Q: What does a mean-field microkinetic model on r2SCAN+rVV10//rev-vdW-DF2 (worse than guessing on published processes) give for thermal ALD of Ru on Ru(10-11) from Ru(dmbd)(CO)3, then O2, then H2 (doses: 10 Pa for 2 s then 100 Pa for 10 s then 100 Pa for 10 s, with 5 s purges, dmbd: 2,3-dimethylbutadiene) (remark: this model missed its lab check; the precursor already loosens a ligand as it lands; the model has no sink for the precursor's carbon, so any that stays limits growth; saturation is unsure, as dense layers rebuild the surface; self-limited growth; the cycles swing, perhaps falsely, and their mean is taken)?
A: The net Ru gain per ALD cycle at a substrate temperature of 200 °C is 1.4 atoms/nm².